When MgZnSi2O6 [C2/c] (+1.5% shear strain between [100] and [010]) is calculated with GGA-PBEsol, the electron effective mass is 0.45 m0. We ran r²SCAN on ordered Hf₀.₈Zr₀.₂N [I4/m] (-1.6% biaxial strain parallel to (001)) and found that its a is 7.042 Å, its unit-cell edge length c is 4.558 Å, its theoretical density is 12.86 g/cc, its mean nearest-neighbor separation is 2.209 Å, its min. N–1NN distance is 2.199 Å and its distance from N to its farthest first-shell neighbor is 2.279 Å.